DFT results

[r²SCAN] one F atom replacing one O atom in amorphous In-Ga-Zn oxide (In:Ga:Zn atomic ratio 1:4:1), O site, pre-defect bonds to Ga of 1.83/1.87/1.97 Å, EF = EC, vs. ½F2 and ½O2 (remark: a learned potential made the glass; not checked against measurements; one site in one model; the ion has left its site, so it's more like an interstitial near a neutral vacancy): E_form, charge state -1 = 0.92 eV
[rev-vdW-DF2] 4H-SiC(000-1) slab with one H adsorbed on every first-layer C atom, band of the C-H stretch of CH bonded to three Si (12 modes per cell), simulation cell of 1.0 nm² (remark: not checked against measurements): per-cell infrared absorption intensity for light polarized normal to the surface = 31 km/mol
[scalar-relativistic r²SCAN] pair of neutral O and Sb atoms in vacuum, putative electronic ground state: HOMO energy at 0.2 Å = -6.04 eV, HOMO energy at 0.25 Å = -5.89 eV, HOMO energy at 0.3 Å = -5.50 eV, HOMO energy at 0.35 Å = -4.52 eV, HOMO energy at 0.4 Å = -3.91 eV, HOMO energy at 0.45 Å = -4.08 eV
[HSE06 ΔSCF on r²SCAN geometries] amorphous In-Ga-Zn oxide (In:Ga:Zn = 2:1:3), O atom (of a hydroxyl; neighbours Zn at 1.98 Å (which has 4 O), Zn at 2.00 Å (4 O), Zn at 2.09 Å (4 O); H at 1.022 Å; 1.02 Å from the defect) at interstitial H (charge +1; as a hydroxyl; nearest metals Zn at 2.3 Å, Zn at 2.3 Å, Zn at 2.7 Å, Zn at 2.7 Å and Ga at 2.8 Å) (remark: a learned potential made the glass; without the cell's charged background, about 0.2 eV higher per unit of positive charge): O 1s chemical shift in binding energy, referenced to the average of all O sites in the defect-free film = 0.92 eV
[HISS] interstitial H near the a-SiO2/a-InGaZnO4 interface, within amorphous InGaZnO4, 1.9 Å off interface 2, attached to 1 O in charge state q = +1, to 1 O in charge state q = -1 (remark: one site in one model; a metastable level in HSE06; the glass itself may hold the carrier; the H stays a proton, with its electrons on the stack's own atoms; the same calculation in HSE06 missed its lab check): (0/-1) charge transition level above the VBM of amorphous InGaZnO4 = 2.66 eV
[ωB97M-V//ωB97X-D3(BJ)] gas-phase dissociative ionization e⁻ + Hf(NMe2)2(OH) → Hf(NMe2)2 + OH⁺ + 2 e⁻ (remark: not checked against measurements): reaction threshold energy from thermochemistry at 0 K = 18.33 eV
[a collision-limit estimate on r²SCAN-D4//PBE0-D3(BJ)] gas-phase reaction HfCl4(NCMe) → HfCl4 + MeCN, NCMe: acetonitrile (remark: not checked against measurements): upper-limit estimate of log10(k∞ / s⁻¹) at T = 200 °C = 9.7, upper-limit estimate of log10(k∞ / s⁻¹) at T = 300 °C = 11.0, upper-limit estimate of log10(k∞ / s⁻¹) at T = 400 °C = 11.9
[detailed balance with unit sticking on RPBE//rev-vdW-DF2] Ru(tmm)(CO)3 adsorbed on Ru(0001), tmm: trimethylenemethane (remark: the same calculation in rev-vdW-DF2 missed its lab check on binding energies; some starts fell apart, so it may be short-lived): desorption rate constant at 200 °C, log10(k/s⁻¹) = 6.5, desorption rate constant at 300 °C, log10(k/s⁻¹) = 8.5, desorption rate constant at 400 °C, log10(k/s⁻¹) = 9.9
[ωB97M-V//ωB97X-D3(BJ)] CBrI⁺ formation from gaseous CHBrI⁺ by neutral loss of H (remark: not checked against measurements): 0 K dissociation energy = 4.37 eV
[r²SCAN on r²SCAN+rVV10 geometries] pristine iridium (111) substrate, surface Ir atom (bonded to 9 Ir, and to N of the adsorbate; 0.2 Å above the adsorbate-free surface's top heavy atom; one of 2 alike) beside intact adsorbed Ti(NMe2)4, adsorption density 0.98 nm⁻²: ground-state QTAIM charge of Ir = 0.01 e, Bader charge on Ir in the core-hole state, including the charge of the hole = -0.13 e
[HSE06-D3(BJ)//r²SCAN+rVV10] Cl-terminated Ge(111) with one Cl per top-layer Ge atom, etch step (*Ge)2GeCl2 + HCl(g) → (*Ge)GeCl3 + *GeH (HCl breaking the Ge-Ge back bond; once the site has reacted with 1 HCl), cell area 1.25 nm² (remark: r2SCAN+rVV10 missed its lab check on barriers; a barrierless path may exist; a higher saddle may lie on the way; includes the strain of a crowded layer; other bonds change too; the product isn't quite the equation's; the saddle covers only a later part of the step; the saddle covers only part of the step): reverse activation barrier, Ea,rev = 1.20 eV
[r²SCAN ΔSCF] bixbyite In2O3 (Ia-3), Bi on In's site, charge 0, on the In site with 6 O at 2.13 to 2.23 Å, atom: O with 3 In at 2.13 to 2.23 Å and 1 Bi at 2.33 Å, 2.3 Å from the defect (remark: such values missed their lab check): O 1s core-level shift (CLS) referenced to the ideal bulk crystal = -0.11 eV, initial-state term of ΔEB(O 1s) (defective minus perfect crystal) = 0.09 eV, ΔEB(O 1s) due to final-state effects (vs. the pristine host) = -0.20 eV
[r²SCAN] a-In–Ga–Zn–O with cation ratio In:Ga:Zn = 3:2:1, O atom (bonded to 3 In and 1 Ga; to 2 In and 1 Ga without the defect; 3.58 Å from the defect) at interstitial H (charge -1; as H on metal; nearest metals Ga at 1.8 Å, In at 2.0 Å, Zn at 2.4 Å, In at 2.5 Å and Ga at 2.8 Å) (remark: not checked against measurements; a learned potential made the glass; usually not the lowest form at this charge; includes a lasting rearrangement of the glass; without the cell's charged background, about 0.2 eV higher per unit of positive charge; with the core hole its sign may differ): initial-state O 1s core-level shift (CLS) from the mean O binding energy in the defect-free film = -0.06 eV, O 1s binding energy shift in the initial-state approximation, relative to the same atom without the defect = -0.25 eV
[B3LYP-D4/C-PCM] first intermediate in the aqueous cleavage of the Si-Si bond of SiH(OH)-Si on an edge of a ten-atom cage cut from silicon and capped with H, as on a (100) face (a cluster model of silicon) by OH⁻, 3 further explicit waters, etchant at 1 mol/L, associative path; at this point: adduct: Si-Si bond distance (bond to the leaving group) = 2.546 Å
[RPBE on r²SCAN geometries] zirconium nitride (Fm-3m), shear displacement of 1/2[1-10] across the (110) slip plane, biaxially compressed by 2% in the plane (remark: not checked against measurements): unstable stacking fault energy γ_usf with relaxation only normal to the slip plane = 1310 mJ/m²
[ωB97M-V/SMD//B3LYP-D4 with no outer waters] [VO(H3SiO4)(OH)(H2O)3]⁺ in aqueous solution, distorted octahedral, singlet, ligand bound by 1 O, protonated at O ×3; ligand, in any protonation state: silicate: ε_HOMO = -11.539 eV, lowest virtual orbital energy εL (possibly a diffuse state) = -1.190 eV, continuum solvation free energy ΔG_solv = -378.9 kJ/mol, molecular dipole moment referenced to the center of mass = 15.41 D
[LAK + defect scattering theory] nickel monosilicide (Pnma), titanium-on-silicon substitution (remark: not checked against measurements): average residual resistivity per at.% over crystal directions, dilute limit = 18.8 μΩ cm per at.%
[optB88-vdW//r²SCAN+rVV10] bare Cu(111), methoxo(methyl)bis(methylcyclopentadienyl)hafnium adsorbed on a full inhibitor layer of acetylacetone (enol) (bound by Hacac → C5H7O2* + ½ H2; 2.7 per nm²), less one molecule per cell,, 1.48 nm² cell (remark: not checked against measurements): adsorption energy of the intact molecule, negative when bound = -1.34 eV
[r²SCAN] molybdenum (Im-3m), interstitial N paired with interstitial O, 108-site cell, pair separation 2.52 Å, 2 common host neighbours, N with 6 and O with 4 Mo neighbours (remark: not checked against measurements; the interaction reaches far, so further shells and periodic images may matter): E_bind (> 0 attractive, < 0 repulsive) = 0.569 eV
[HSE06 on r²SCAN+rVV10 geometries] wurtzite AlN alloyed with Ca and Ge at 8.33% and 8.33% of the cation sites, respectively, zero stress, single Al40Ca4Ge4N48 SQS, homogeneous polarization switching via the nonpolar h-BN-like phase (remark: not checked against measurements): polarization reversal barrier = 252.5 meV per formula unit
[scalar-relativistic r²SCAN] an isolated pair of neutral He and Tl atoms, lowest electronic state found: HOMO energy at 0.8 Å = -4.27 eV, HOMO energy at 0.9 Å = -3.99 eV, HOMO energy at 1 Å = -3.73 eV, HOMO energy at 1.1 Å = -3.53 eV, HOMO energy at 1.2 Å = -3.37 eV, HOMO energy at 1.3 Å = -3.24 eV
[a collision-limit estimate on ωB97M(2)//PBE0-D3(BJ)] the gas-phase reaction [LuF3]2 → 2 LuF3 (remark: not checked against measurements): upper-limit estimate of log10(k∞ / s⁻¹) at T = 200 °C = -11.3, upper-limit estimate of log10(k∞ / s⁻¹) at T = 300 °C = -6.1, upper-limit estimate of log10(k∞ / s⁻¹) at T = 400 °C = -2.4
[HSE06 on r²SCAN+rVV10 geometries] O-site F at the (11-20) 180° domain boundary in R3c LiNbO3, Y wall, defect charged +1, at (0.875, 0.25, 0.625) of the rhombohedral cell of the unpolarized parent, 82 Å² of wall for each defect (remark: not checked against measurements; uncorrected for its images' field, which can attract the wall): defect binding energy at the domain wall, where positive values favor binding = 0.058 eV, magnitude of the energy change of the defect from one domain to the other = 0.000 eV
[r²SCAN] Σ75 (7-51)[11-2] symmetric tilt grain boundary in fcc Ag (remark: a lower structure may exist): minimum Ag-Ag distance = 2.72 Å
[B2GP-PLYP-D3(BJ)//ωB97X-D3(BJ)] gaseous Ni(MeCp), name: (methylcyclopentadienyl)nickel (remark: this method's mean absolute error is over its lab check's limit; a ground state's spin is unsure): adiabatic ionization energy (AIE) = 7.19 eV
[PBEsol] polar orthorhombic (Pca21) Hf0.5Zr0.5O2 with Sc on 6.25% of the cation sites and compensating vacancies on 1.56% of the O sites, (111) epitaxial film, biaxial strain of +2%, alloy modelled by one Hf15Zr15Sc2O63 SQS, spatially uniform switching via a tetragonal structure (remark: the same calculation in r2SCAN+rVV10 missed its lab check; real films switch at far lower fields): theoretical intrinsic coercivity from the steepest slope of the polarization-reversal path, forward = 7.9 MV/cm, Ec,int from the path's maximum slope, backward direction = 8.0 MV/cm
[r²SCAN] polar orthorhombic (Pca21) Hf0.5Zr0.5O2 with Ca on 3.12% of the cation sites and compensating vacancies on 1.56% of the O sites, (111) film at -2% biaxial strain, one quasi-random Zr16Hf15CaO63 cell, uniform polarization reversal with the polar and spacer layers swapping roles (remark: not checked against measurements): polarization reversal barrier = 41.3 meV per formula unit, energy of the switched state relative to the initial state, with the dopant sites unchanged = 24.7 meV per formula unit, spontaneous polarisation along c, taken as half the switched charge = 49.6 μC cm⁻²
[r²SCAN] threefold-coordinated Si atom (O_3≡Si•) near the interface of SiO2 on Si(001) (model 2), 2.6 Å into the amorphous SiO2 from interface 1, total charge 0, reaction: Si• + HF → Si-F + H (remark: one path at one site in one model; the released atom ends up bonded, not free; not checked against measurements): transition-state energy relative to the isolated neutral dangling bond and gas-phase HF = 0.49 eV, reaction energy referenced to isolated reactants, with the products fully separated = -1.11 eV
[r²SCAN+rVV10] clean Si0.5Ge0.5(001)-2×1, strained to the lattice of Si (−2.0%), reaction Si2H6(g) → Si2H5* + H* (dissociative adsorption) at the two atoms of one dimer (bare Ge and bare Ge), 2.36 nm² cell (remark: not checked against measurements; one random arrangement of the alloy): adsorption energy prior to reaction, negative for binding = -0.64 eV, product energy referenced to the separated reactants = -1.89 eV
[r²SCAN+rVV10] a free-standing (111) film of 4 cation layers cut from cubic P-43m HfO2, bare, held to its symmetry (remark: not checked against measurements; keeps its phase only while its symmetry is held): effective co-ordination number of cation layer 1, counting inwards from the face whose vacuum level is higher = 6.5, effective co-ordination number of cation layer 2, counting inwards from the face whose vacuum level is higher = 7.4, effective co-ordination number of cation layer 3, counting inwards from the face whose vacuum level is higher = 7.5, effective co-ordination number of cation layer 4, counting inwards from the face whose vacuum level is higher = 6.6
[harmonic transition-state theory on rev-vdW-DF2] the reaction CH2CN* + O* → CHCN* + OH* on Co(0001) (remark: this method missed its lab check on barriers): log10 of the site-normalized forward rate constant in s⁻¹ at unit coverages, 200 °C = 1.2, log10 of the site-normalized forward rate constant in s⁻¹ at unit coverages, 300 °C = 3.2, log10 of the site-normalized forward rate constant in s⁻¹ at unit coverages, 400 °C = 4.6, log10 kb (s⁻¹ per site, unit coverages) at 300 °C = 6.7
[LC-ωPBE-D3(BJ)/SMD//B3LYP-D4] aqueous cleavage of the Si-H bond of Si(OSiH3)3-H (a cluster model of silicon's native oxide) by water (helped by NH3), with 3 extra explicit water molecules and 1 M etchant, via an associative route (remark: this method missed its lab check; the change with temperature is unreliable): lg(k/s⁻¹) per bond from Eyring theory at 80 °C and c(etchant) = 1 mol/L = -1.1